First-principles data

At the HSE06 with spin–orbit coupling level, monoclinic Zr2TiNi2Pd2As4 (Pm, No. 6) shows a undoped conductivity over relaxation time (best conducting, 300 K) of 26 ×10¹⁸ per Ω m s, a undoped conductivity over relaxation time (best conducting, 600 K) of 30 ×10¹⁸ per Ω m s, a undoped conductivity over relaxation time (best conducting, 900 K) of 36 ×10¹⁸ per Ω m s, a undoped conductivity over relaxation time (second, 300 K) of 20 ×10¹⁸ per Ω m s, a undoped conductivity over relaxation time (second, 600 K) of 23 ×10¹⁸ per Ω m s and a undoped conductivity over relaxation time (second, 900 K) of 26 ×10¹⁸ per Ω m s.
According to r2SCAN with spin–orbit coupling, tetragonal ThSiS (I4/mmm, No. 139) (remark: The undoped crystal's own electrons and holes change the coefficient by 10 μV/K or more up to 10²¹ per cm³ at 300 K, up to 10²¹ at 600 K and up to 10²¹ at 900 K, and the second set's often at heavier doping and lower temperature too. Those values hang on the overlap, and on giving electrons and holes the same relaxation time. r2SCAN can close a real gap. HSE06 gives these bands no gap) has a undoped conductivity over relaxation time (a, 300 K) of 290 ×10¹⁸ per Ω m s, a undoped conductivity over relaxation time (a, 600 K) of 310 ×10¹⁸ per Ω m s, a undoped conductivity over relaxation time (a, 900 K) of 350 ×10¹⁸ per Ω m s, a undoped conductivity over relaxation time (c, 300 K) of 23 ×10¹⁸ per Ω m s, a undoped conductivity over relaxation time (c, 600 K) of 23 ×10¹⁸ per Ω m s and a undoped conductivity over relaxation time (c, 900 K) of 23 ×10¹⁸ per Ω m s.
At the r2SCAN with spin–orbit coupling level, tetragonal Zr2FePdBi2 (I-42d, No. 122) (remark: The undoped crystal's own electrons and holes change the coefficient by 10 μV/K or more up to 10¹⁸ per cm³ at 600 K and up to 10¹⁹ at 900 K, and the second set's often at heavier doping and lower temperature too. Those values, of which some even have their sign reversed, hang on the gap, and on giving electrons and holes the same relaxation time. HSE06 gives these bands a gap of 1.00 eV) shows a undoped conductivity over relaxation time (a, 600 K) of 0.0099 ×10¹⁸ per Ω m s, a undoped conductivity over relaxation time (a, 900 K) of 0.21 ×10¹⁸ per Ω m s, a undoped conductivity over relaxation time (c, 600 K) of 0.0038 ×10¹⁸ per Ω m s and a undoped conductivity over relaxation time (c, 900 K) of 0.078 ×10¹⁸ per Ω m s.
According to HSE06 with spin–orbit coupling, trigonal Zr2N2S (P-3m1, No. 164) has a undoped conductivity over relaxation time (900 K) of 0.00073 ×10¹⁸ per Ω m s.
According to HSE06 hybrid DFT, hexagonal SmCdGa (P-62m, No. 189) has a undoped conductivity over relaxation time (300 K) of 59 ×10¹⁸ per Ω m s, a undoped conductivity over relaxation time (600 K) of 59 ×10¹⁸ per Ω m s and a undoped conductivity over relaxation time (900 K) of 61 ×10¹⁸ per Ω m s.
According to r2SCAN with spin–orbit coupling, GaP has a undoped conductivity over relaxation time (900 K) of 0.00020 ×10¹⁸ per Ω m s.
According to HSE06 with spin–orbit coupling, monoclinic InAsTe3 (P21/m, No. 11) has a undoped conductivity over relaxation time (300 K) of 0.41 ×10¹⁸ per Ω m s, a undoped conductivity over relaxation time (600 K) of 2.6 ×10¹⁸ per Ω m s and a undoped conductivity over relaxation time (900 K) of 6.3 ×10¹⁸ per Ω m s.
At the r2SCAN with spin–orbit coupling level, monoclinic IrBiP (P21/c, No. 14) (remark: The undoped crystal's own electrons and holes change the coefficient by 10 μV/K or more up to 10¹⁸ per cm³ at 300 K, up to 10¹⁹ at 600 K and up to 10²⁰ at 900 K, and the second set's often at heavier doping and lower temperature too. Those values, of which some even have their sign reversed, hang on the gap, and on giving electrons and holes the same relaxation time. r2SCAN usually makes a gap too narrow. HSE06 gives these bands a gap of 0.44 eV) shows a undoped conductivity over relaxation time (300 K) of 0.035 ×10¹⁸ per Ω m s, a undoped conductivity over relaxation time (600 K) of 0.97 ×10¹⁸ per Ω m s and a undoped conductivity over relaxation time (900 K) of 3.6 ×10¹⁸ per Ω m s.
According to HSE06 with spin–orbit coupling, tetragonal Rb2PdI2Br4 (I4/mmm, No. 139) has a undoped conductivity over relaxation time (600 K) of 0.0022 ×10¹⁸ per Ω m s and a undoped conductivity over relaxation time (900 K) of 0.072 ×10¹⁸ per Ω m s.
At the r2SCAN with spin–orbit coupling level, trigonal CaAl2C2 (P-3m1, No. 164) (remark: The undoped crystal's own electrons and holes change the coefficient by 10 μV/K or more up to 10¹⁸ per cm³ at 900 K, and the second set's often at heavier doping and lower temperature too. Those values hang on the gap, and on giving electrons and holes the same relaxation time. r2SCAN usually makes a gap too narrow. HSE06 gives these bands a gap of 1.59 eV) shows a undoped conductivity over relaxation time (600 K) of 0.00028 ×10¹⁸ per Ω m s and a undoped conductivity over relaxation time (900 K) of 0.020 ×10¹⁸ per Ω m s.
At the r2SCAN with spin–orbit coupling level, monoclinic SrP2 (P21/c, No. 14) (remark: The undoped crystal's own electrons and holes change the coefficient by 10 μV/K or more up to 10¹⁸ per cm³ at 900 K, and the second set's often at heavier doping and lower temperature too. Those values hang on the gap, and on giving electrons and holes the same relaxation time. r2SCAN usually makes a gap too narrow. HSE06 gives these bands a gap of 1.44 eV) shows a undoped conductivity over relaxation time (600 K) of 0.00021 ×10¹⁸ per Ω m s and a undoped conductivity over relaxation time (900 K) of 0.011 ×10¹⁸ per Ω m s.
According to HSE06 with spin–orbit coupling, monoclinic Hf3Pd4As4 (Pm, No. 6) has a undoped conductivity over relaxation time (best conducting, 300 K) of 31 ×10¹⁸ per Ω m s, a undoped conductivity over relaxation time (best conducting, 600 K) of 33 ×10¹⁸ per Ω m s, a undoped conductivity over relaxation time (best conducting, 900 K) of 37 ×10¹⁸ per Ω m s, a undoped conductivity over relaxation time (second, 300 K) of 22 ×10¹⁸ per Ω m s, a undoped conductivity over relaxation time (second, 600 K) of 24 ×10¹⁸ per Ω m s and a undoped conductivity over relaxation time (second, 900 K) of 25 ×10¹⁸ per Ω m s.
At the r2SCAN with spin–orbit coupling level, orthorhombic GeSeS (Pmm2, No. 25) (remark: The undoped crystal's own electrons and holes change the coefficient by 10 μV/K or more up to 10¹⁸ per cm³ at 300 K, up to 10¹⁹ at 600 K and up to 10²⁰ at 900 K, and the second set's often at heavier doping and lower temperature too. Those values, of which some even have their sign reversed, hang on the gap, and on giving electrons and holes the same relaxation time. r2SCAN usually makes a gap too narrow. HSE06 gives these bands a gap of 0.92 eV) shows a undoped conductivity over relaxation time (c, 300 K) of 0.0043 ×10¹⁸ per Ω m s, a undoped conductivity over relaxation time (c, 600 K) of 0.23 ×10¹⁸ per Ω m s and a undoped conductivity over relaxation time (c, 900 K) of 1.1 ×10¹⁸ per Ω m s.
At the r2SCAN with spin–orbit coupling level, tetragonal SrTiN2 (P4/nmm, No. 129) (remark: The undoped crystal's own electrons and holes change the coefficient by 10 μV/K or more up to 10¹⁸ per cm³ at 900 K, and the second set's often at heavier doping and lower temperature too. Those values hang on the gap, and on giving electrons and holes the same relaxation time. r2SCAN usually makes a gap too narrow. HSE06 gives these bands a gap of 1.94 eV) shows a undoped conductivity over relaxation time (a, 600 K) of 0.00023 ×10¹⁸ per Ω m s, a undoped conductivity over relaxation time (a, 900 K) of 0.018 ×10¹⁸ per Ω m s, a undoped conductivity over relaxation time (c, 600 K) of 1.9e-05 ×10¹⁸ per Ω m s and a undoped conductivity over relaxation time (c, 900 K) of 0.0015 ×10¹⁸ per Ω m s.
At the HSE06 hybrid DFT level, trigonal Li3NdSb2 (P-3m1, No. 164) shows a undoped conductivity over relaxation time (300 K) of 0.51 ×10¹⁸ per Ω m s, a undoped conductivity over relaxation time (600 K) of 2.6 ×10¹⁸ per Ω m s and a undoped conductivity over relaxation time (900 K) of 5.7 ×10¹⁸ per Ω m s.
At the HSE06 with spin–orbit coupling level, AsTeSe3 (P21/m) shows a undoped conductivity over relaxation time (best conducting, 300 K) of 170 ×10¹⁸ per Ω m s, a undoped conductivity over relaxation time (best conducting, 600 K) of 170 ×10¹⁸ per Ω m s, a undoped conductivity over relaxation time (best conducting, 900 K) of 170 ×10¹⁸ per Ω m s, a undoped conductivity over relaxation time (second, 300 K) of 120 ×10¹⁸ per Ω m s, a undoped conductivity over relaxation time (second, 600 K) of 120 ×10¹⁸ per Ω m s and a undoped conductivity over relaxation time (second, 900 K) of 110 ×10¹⁸ per Ω m s.
According to r2SCAN with spin–orbit coupling, Cd4BeSe5 (I-4) has a undoped conductivity over relaxation time (a, 900 K) of 0.00087 ×10¹⁸ per Ω m s and a undoped conductivity over relaxation time (c, 900 K) of 0.00087 ×10¹⁸ per Ω m s.
At the r2SCAN with spin–orbit coupling level, rhombohedral K4ZnAs2 (R-3m, No. 166) (remark: The undoped crystal's own electrons and holes change the coefficient by 10 μV/K or more up to 10¹⁸ per cm³ at 900 K, and the second set's often at heavier doping and lower temperature too. Those values hang on the gap, and on giving electrons and holes the same relaxation time. r2SCAN usually makes a gap too narrow. HSE06 gives these bands a gap of 1.41 eV) shows a undoped conductivity over relaxation time (a, 900 K) of 0.012 ×10¹⁸ per Ω m s and a undoped conductivity over relaxation time (c, 900 K) of 0.014 ×10¹⁸ per Ω m s.
At the r2SCAN with spin–orbit coupling level, monoclinic BaAs3 (C2/m, No. 12) (remark: The undoped crystal's own electrons and holes change the coefficient by 10 μV/K or more up to 10²⁰ per cm³ at 300 K, up to 10²⁰ at 600 K and up to 10²⁰ at 900 K, and the second set's often at heavier doping and lower temperature too. Those values, of which some even have their sign reversed, hang on the overlap, and on giving electrons and holes the same relaxation time. r2SCAN can close a real gap) shows a undoped conductivity over relaxation time (third, 300 K) of 3.7 ×10¹⁸ per Ω m s, a undoped conductivity over relaxation time (third, 600 K) of 5.2 ×10¹⁸ per Ω m s and a undoped conductivity over relaxation time (third, 900 K) of 7.0 ×10¹⁸ per Ω m s.
According to r2SCAN with spin–orbit coupling, As2TeSe2 (C2/m) (remark: The undoped crystal's own electrons and holes change the coefficient by 10 μV/K or more up to 10¹⁸ per cm³ at 600 K and up to 10¹⁹ at 900 K, and the second set's often at heavier doping and lower temperature too. Those values, of which some even have their sign reversed, hang on the gap, and on giving electrons and holes the same relaxation time. r2SCAN usually makes a gap too narrow. HSE06 gives these bands a gap of 0.91 eV) has a undoped conductivity over relaxation time (600 K) of 0.014 ×10¹⁸ per Ω m s and a undoped conductivity over relaxation time (900 K) of 0.23 ×10¹⁸ per Ω m s.
According to r2SCAN with spin–orbit coupling, ZrNI (R-3m) (remark: The undoped crystal's own electrons and holes change the coefficient by 10 μV/K or more up to 10¹⁸ per cm³ at 600 K and up to 10¹⁹ at 900 K, and the second set's often at heavier doping and lower temperature too. Those values hang on the gap, and on giving electrons and holes the same relaxation time. r2SCAN usually makes a gap too narrow. HSE06 gives these bands a gap of 1.07 eV) has a undoped conductivity over relaxation time (a, 300 K) of 3.2e-05 ×10¹⁸ per Ω m s, a undoped conductivity over relaxation time (a, 600 K) of 0.030 ×10¹⁸ per Ω m s, a undoped conductivity over relaxation time (a, 900 K) of 0.35 ×10¹⁸ per Ω m s, a undoped conductivity over relaxation time (c, 300 K) of 3.5e-06 ×10¹⁸ per Ω m s, a undoped conductivity over relaxation time (c, 600 K) of 0.0024 ×10¹⁸ per Ω m s and a undoped conductivity over relaxation time (c, 900 K) of 0.023 ×10¹⁸ per Ω m s.
At the r2SCAN with spin–orbit coupling level, rhombohedral NaSmSe2 (R-3m, No. 166) shows a undoped conductivity over relaxation time (900 K) of 4.5e-05 ×10¹⁸ per Ω m s.
At the HSE06 with spin–orbit coupling level, rhombohedral Sb2Se2S (R-3m, No. 166) shows a undoped conductivity over relaxation time (a, 300 K) of 0.014 ×10¹⁸ per Ω m s, a undoped conductivity over relaxation time (a, 600 K) of 0.24 ×10¹⁸ per Ω m s, a undoped conductivity over relaxation time (a, 900 K) of 0.94 ×10¹⁸ per Ω m s, a undoped conductivity over relaxation time (c, 300 K) of 0.012 ×10¹⁸ per Ω m s, a undoped conductivity over relaxation time (c, 600 K) of 0.16 ×10¹⁸ per Ω m s and a undoped conductivity over relaxation time (c, 900 K) of 0.52 ×10¹⁸ per Ω m s.
According to r2SCAN with spin–orbit coupling, orthorhombic HgCdOSe (Pca21, No. 29) (remark: The undoped crystal's own electrons and holes change the coefficient by 10 μV/K or more up to 10²⁰ per cm³ at 300 K, up to 10²¹ at 600 K and up to 10²¹ at 900 K, and the second set's often at heavier doping and lower temperature too. Those values, of which some even have their sign reversed, hang on the overlap, and on giving electrons and holes the same relaxation time. r2SCAN can close a real gap. HSE06 gives these bands a gap of 0.16 eV) has a undoped conductivity over relaxation time (a, 300 K) of 2.7 ×10¹⁸ per Ω m s, a undoped conductivity over relaxation time (a, 600 K) of 4.6 ×10¹⁸ per Ω m s, a undoped conductivity over relaxation time (a, 900 K) of 6.9 ×10¹⁸ per Ω m s, a undoped conductivity over relaxation time (b, 300 K) of 1.8 ×10¹⁸ per Ω m s, a undoped conductivity over relaxation time (b, 600 K) of 3.7 ×10¹⁸ per Ω m s and a undoped conductivity over relaxation time (b, 900 K) of 6.1 ×10¹⁸ per Ω m s.